[HSE06] K2CuNbSe4 (Fddd, #70): calculated band gap = 2.51 eV
[r2SCAN] SrMgO2 (Pnma, #62): calculated band gap = 4.38 eV
[r2SCAN] Ti3CrAl2 (Cmmm): calculated band gap = 0.00 eV
[HSE06] RbHoO2 (R-3m, #166) (remark: 4f levels left out): calculated band gap = 5.10 eV
[HSE06] RbLa2CuW4O16 (P1, #1): calculated band gap = 3.23 eV
[HSE06] LiSmO2 (P2_1/c, #14) (remark: 4f levels left out): calculated band gap = 5.20 eV
[HSE06] Sr2Al2SiO7 (Cmm2): calculated band gap = 5.84 eV; vs observed: Sr2Al2SiO7 (tetragonal, P-421m): optical gap 5.72 eV (powder, host absorption edge, undoped, diffuse reflectance)
[HSE06] CuSbTe (Pnma): calculated band gap = 0.34 eV